Computed values

r²SCAN run on LaNi7O12 [Im-3] finished: magnetic moment = 0.35 μ_B/atom
HSE06 run on cubic Co7Ag [Fm-3m, cubic] finished: magnetic moment = 1.80 μ_B/atom
PBEsol run on RuCoPtAl [F-43m] finished: magnetic moment = 0.41 μ_B/atom
HSE06 run on C10H10FeN4O10 [P-1] finished: magnetic moment = 0.11 μ_B/atom
LDA run on monoclinic MnTaSe3 [P21/m, monoclinic] finished: magnetic moment = 0.00 μ_B/atom
PBEsol run on rhombohedral TlUF6 [R-3, rhombohedral] finished: magnetic moment = 0.12 μ_B/atom
MS0 run on BaSrCrSnO6 [F-43m], +1.5% biaxial strain in the (001) plane finished: magnetic moment = 0.20 μ_B/atom
PBEsol run on tetragonal SmAg2Ge2 [I4/mmm, tetragonal], +2% biaxial strain parallel to (001) finished: magnetic moment = 1.15 μ_B/atom
TM run on tetragonal FeRu3 [I4/mmm, tetragonal] (remark: not the ground state) finished: magnetic moment = 0.38 μ_B/atom
HSE06 run on tetragonal VCrPt6 [P4/mmm, tetragonal], -0.75% biaxial strain parallel to (001) (remark: doubtful: the cells may be in different spin or electronic states, so their differences needn't come from the stated change) finished: magnetic moment = 0.57 μ_B/atom
HSE06 run on tetragonal Cr2Co5Ni [I4/mmm, tetragonal] finished: magnetic moment = 2.17 μ_B/atom
r²SCAN run on trigonal V2IrNi2Si4 [P3m1, trigonal], under uniaxial strain of -1% in the [0001] direction finished: magnetic moment = 0.21 μ_B/atom
mBEEF run on tetragonal CrCu3 [I4/mmm, tetragonal] finished: magnetic moment = 0.00 μ_B/atom
OFR2 run on orthorhombic MnRh2WO8 [Cmmm, orthorhombic], ε_biax = -3.6% in the (100) plane, all other strains zero finished: magnetic moment = 0.23 μ_B/atom
PBEsol run on rhombohedral Mn2NiMoO6 [R3, rhombohedral], at a pressure of 8 GPa (remark: doubtful: it relaxed to a cell whose proportions differ from the given one's by over 8%) finished: magnetic moment = 0.40 μ_B/atom
r²SCAN run on tetragonal Fe2PtGa3 [P4/mmm, tetragonal] (remark: doubtful: it relaxed to a cell whose proportions differ from the given one's by over 8%) finished: magnetic moment = 0.72 μ_B/atom
r²SCAN run on monoclinic Sn2MnSe3S3 [Cm, monoclinic] finished: magnetic moment = 0.33 μ_B/atom
HISS run on tetragonal RuNi2Ga [P4/mmm, tetragonal], lattice parameters set to FeNi2Ga values (remark: doubtful) finished: magnetic moment = 0.72 μ_B/atom
PBEsol+SOC run on TaNi7 [I4/mmm], on the lattice of TaPd7 finished: magnetic moment = 0.15 μ_B/atom
LAK run on cubic Sr2TiRuO6 [Fm-3m, cubic] finished: magnetic moment = 0.20 μ_B/atom
PBEsol run on tetragonal YFeB [P4/nmm, tetragonal], at a pressure of 16 GPa finished: magnetic moment = 0.00 μ_B/atom
LAK run on monoclinic CoPd2 [C2/m, monoclinic], magnetic ordering: ferromagnetic finished: magnetic moment = 0.89 μ_B/atom
mBEEF run on cubic CrRh3 [Pm-3m, cubic], +2% biaxial strain parallel to (001) finished: magnetic moment = 0.47 μ_B/atom
HSE06 run on GdAg2In [P4/mmm], P4/mmm order with 67% unlike pairs finished: magnetic moment = 1.87 μ_B/atom